Task: estimate the Boltzmann equation in r²SCAN+U result for K4Cu6O5 (P-62c) (temperature: 300).
Answer: average κ$_{lat}$ (r2SCAN+U, 300 K) 0.58 W/m-K, smallest principal value of the lattice thermal conductivity tensor at 300 K from the Boltzmann transport equation with r²SCAN+U 0.46 W/m-K, ratio of κ$_{ph}$ along the most conductive direction to that along the least conductive (300 K, Boltzmann equation, r²SCAN+U) 1.78, mean relative phonon linewidth at 300 K (BTE, r2SCAN+U) 6.70 % and off-diagonal share of the phonon thermal conductivity at 300 K in an r2SCAN+U BTE calculation 43.00 %

Q: What does r²SCAN+rVV10 give for orthorhombic Mg$_3$Li$_2$Rb$_2$H$_3$F$_7$ (Immm)?
A: The formation energy from the elements is -2.57 eV per atom.

Task: estimate the r²SCANh result for TaWSi4 (F222).
Answer: formation energy from the elements -0.30 eV per atom

Q: What does r2SCAN give for tetragonal PbZrDy (P4/nmm) (remark: 4f moments left out; the magnetic order is undecided)?
A: The net spin moment is 0.03 Bohr magnetons per atom.

Task: estimate the r2SCAN result for Li4Ag3Sb2 (P3m1).
Answer: net spin moment 0.00 Bohr magnetons per atom

Q: What does r²SCAN+U give for rhombohedral IrCo$_3$Ag$_4$O$_8$ (R$\bar{3}$m)?
A: The calculated band gap with SOC is 0.52 eV.

Q: What does HSE06+D3 give for LuScO3 (R-3)?
A: The calculated minimum direct energy gap is 6.41 eV, the ρ is 7.21 g/cm^3 and the formation energy ΔE$_{cp}$ relative to the most competing phases is 47 meV atom⁻¹.

Task: estimate the r2SCAN result for tetragonal ordered Ta$_{0.2}$Nb$_{0.8}$C (I4/m).
Answer: shear modulus μ 216 GPa and E-modulus 529 GPa

Task: estimate the r2SCAN result for hexagonal In$_3$Na$_2$Ge$_3$ (P6$_3$cm).
Answer: ρ 5.19 g/cm^3, formation energy ΔE$_{cp}$ relative to the most competing phases 47 meV atom⁻¹, cohesive energy 2.75 eV per atom and DOS(E$_F$) 0.29 per eV per atom

Q: What does strained cells' levels (r²SCAN, without spin-orbit coupling) give for orthorhombic ZrCuTlSe$_3$ (Cmcm) (temperature: 900, bands: hse06, carriers: holes, doping: 19)?
A: The deformation potential constant for holes is 2.4 eV.

Task: estimate the r2SCAN result for tetragonal GaAg$_4$Pt$_2$ (I4/mmm).
Answer: current spin polarisation (positive for majority spin) 0.00 %, minimum plasma frequency over all directions 7.32 eV, maximum directional plasma frequency ω$_p$,max 7.64 eV, ρ$_{0λ}$ 11.4 10⁻¹⁶ Ω m², ρλ figure of merit along the optimum axis 11.4 10⁻¹⁶ Ω m² and resistivity–mean free path product along the least favorable axis 11.5 10⁻¹⁶ Ω m²

Task: estimate the r²SCAN+rVV10 result for tetragonal Cd$_4$SiAs$_4$ (P$\bar{4}$2$_1$c) (temperature: 300).
Answer: phonon thermal conductivity along the c axis at 300 K from r2SCAN Boltzmann transport calculations 0.51 W/m-K

Q: What does r²SCAN+rVV10 give for CsGa5Te8 (I-4m2) (temperature: 300)?
A: The phonon thermal conductivity along the c axis at 300 K from r2SCAN Boltzmann transport calculations is 1.76 W/m-K.

Q: What does r²SCANh give for GaSiAs (P212121)?
A: The calculated minimum direct energy gap is 1.25 eV and the ρ is 4.82 g/cm^3.

Task: estimate the Meep, on PBEsol with the gap of HSE06 result for orthorhombic PdK$_2$S$_2$ (Immm) (gap: HSE06, wavelength: 193, period: 100, width: 30, height: 150).
Answer: wire-grid PER at 193 nm 34.0 dB and transmission of the wire grid at 193 nm 29 %

Task: estimate the r²SCAN+rVV10 result for InSiPS (P63mc).
Answer: formation energy from the elements -0.34 eV per atom

Q: What does HSE06+D3 give for trigonal Sn$_2$Na$_2$Rb$_2$Sb$_2$BrCl (P$\bar{3}$m1)?
A: The cell volume per atom is 31.4 Å³/atom.

Q: What does HSE06 give for Ba2ThTe4 (Pbam)?
A: The calculated bandgap is 1.96 eV.

Task: estimate the r²SCAN+rVV10 result for the (2-1-13) surface of Zr3SeS5 (P31m).
Answer: surface energy per unit area 0.51 J/m2

Task: estimate the r²SCAN+rVV10 result for hexagonal TaKSeS (P6$_3$mc).
Answer: net spin moment 0.00 Bohr magnetons per atom

Q: What does revTPSS give for La2NiIrSi2 (Imm2)?
A: The net spin moment is 0.00 Bohr magnetons per atom.

Task: estimate the HSE06 result for Li3Ti4SbO12 (R3).
Answer: calculated bandgap 4.50 eV

Task: estimate the HSE06 result for KDyTe₂ (#166) (remark: 4f levels left out).
Answer: calculated bandgap 1.91 eV

Q: What does r2SCAN give for cubic Mg$_6$CBi$_2$ (Fm$\bar{3}$m)?
A: The shear modulus μ is 32 GPa and the E-modulus is 79 GPa.